compound	symmetry	case	theory	remark	result
NiCl2(10-14) plus one NiCl2 unit	-	added Ni atom (originally bonded to 4 Cl) carrying 2 Me2amd (the surface has 2 Cl fewer; Me2amd = N,N'-dimethylacetamidinate), 1.44 nm² cell	r²SCAN+rVV10	another spin state is close in energy	Bader charge of the Ni atom 0.93 e; total Bader charge of the ligands -0.63 e; outward displacement of the Ni atom 0.82 Å; number of the Ni atom's remaining bonds to the surface 0
Br-Ge(100) surface (2×1, 1 Br on each dimer atom)	-	etch step (*Ge)2(*GeBr)GeBr + H2O(g) + H2O(g) → (*Ge)2(*GeBr)Ge(OH) + HBr(g) + H2O(g) (H2O replacing Br, with a second H2O as the proton's relay), 1.28 nm² cell	r²SCAN+rVV10	its k-points omit Γ, so the gap may be too wide; the saddle may be that of another motion	calculated gap of the thin slab with its surface states (at the transition state) 1.23 eV
hexagonal La2O3	-	zirconium-nitrogen pair (Zr(La)–N(O)), charge +3, at a 4-fold site of O, C1 symmetry, local vibrational mode: the only one found about its light atoms, mainly a stretch of O-N	PBEsol at r²SCAN's lattice	its lab check passed, but had no case like this	harmonic wavenumber 1090 cm-1
near-interfacial H_i defect in a heterostructure of HfO2/SiO2 on Si0.75Ge0.25(001) epitaxially strained to Si	-	1.4 Å into the amorphous SiO2 from interface 4, the lower (001) face of Si0.75Ge0.25 against SiO2, bonded to 1 Si at charge +1, bonded to 1 Si at charge -1	TASK	one site in one model; one charge is only metastable; its rebonding leaves an atom further out short of a bond; the same calculation in HSE06 missed its lab check	transition level above valence band of Si0.75Ge0.25 (+1/0) -0.04 eV
Mo1 P1	P-6m2	one O atom captured by the Mo monovacancy, O next to 2 Mo and 4 P	DFT (r2SCAN)	not checked against measurements	binding energy of interstitial O to the vacancy (positive if they attract, without zero-point energy) 0.89 eV; binding energy of interstitial O to the vacancy (positive if they attract, with zero-point energy) 0.92 eV
zinc-blende GaP	F-43m	Ta on Ga's site, net spin 2 μB at charge 0 and 1 μB at charge -1	DD-r²SCAN	the spin is unsure; such barriers missed their lab check, and real ones can be far lower	Marcus capture barrier (electron capture at charge 0) 0.01 eV
the aqueous cleavage of the Zr-N bond of ZrF3-NH2 (a cluster model of the oxidised surface of a nitride of Zr) by F⁻	-	3 further explicit waters, etchant at 1 mol/L, a path on which the metal first binds the new group	PBE0-D3(BJ)/SMD//B3LYP-D4	this method missed its lab check; the change with temperature is unreliable; the metal has fewer neighbors than in many solids, so may react far more easily than its film; the metal may hold too few waters; ωB97M-V's barriers on metals are below measured ones	log10 of the Eyring rate per bond in s⁻¹ (80 °C, 1 mol/L of etchant) 5.1
RhAl	Pm-3m	Zr migration by the vacancy mechanism, on Rh's site, paired with a vacancy of Rh	RPBE on r²SCAN geometries	not checked against measurements; may not be converged with the cell's size	solute-vacancy binding energy (positive if they attract) 0.28 eV
aqueous conversion of [Ta(C2O4)2(OH)2(H2O)]⁻ (pentagonal bipyramidal, singlet, ligand bound by 4 carboxyl O) to [Ta(C2HO4)(C2O4)(OH)3]⁻ (octahedral, singlet, ligand bound by 3 carboxyl O, protonated at carboxyl O)	-	balanced by liquid water; ligand, in any protonation state: oxalate	LC-ωPBE-D3(BJ)/SMD//B3LYP-D4 with no outer waters	not checked against measurements	standard Gibbs energy change at 25 °C 11.9 kJ/mol
Cu2Al3	P-3m1	randomly placed Al vacancies, 6.0 per 100 lattice sites, or 10% of the Al sites	DFT-PBEsol	-	shortest distance from Cu to the nearest Cu 2.47 Å; shortest distance from Cu to the nearest Al 2.33 Å; shortest distance from Al to the nearest Al 2.67 Å
amorphous HfO2 with 6.7 OH per nm²	-	C atom (in a molecule with no bond to the surface; bonded to H, C and S; one of 2 alike) of intact adsorbed thiophene, coverage 0.84 per nm²	r²SCAN ΔSCF on r²SCAN+rVV10 geometries	its lab check passed, but had no case like this; one small patch, and a learned potential made the glass	core-level C 1s binding energy (from the vacuum level of the adsorbate-free surface, calibrated to one measured line) 289.63 eV
CH3CH adsorbate on the Hf/N-terminated HfN(100) facet	-	-	rev-vdW-DF2	this method missed its lab check	formation energy (against CH4(g) and H2(g)) 1.85 eV